Computed values

Task: estimate the DD-PBE0 on HSE06 geometries result for W on Hf's site next to a vacancy of Hf in monoclinic HfO2 (P21/c) (charge -3, spin 1/2, about C1 symmetry, nucleus: W with 7 O at 1.81 to 2.31 Å, part of the defect and with the most spin) (remark: transition-metal guests' couplings missed their lab check; much of the isotropic part may be the PAW potential's error; the PAW potential made test molecules' isotropic parts too large; the orbital term is left out, and may be large; the isotropic part lacks core polarization).
Answer: ¹⁸³W isotropic hyperfine coupling constant -201 MHz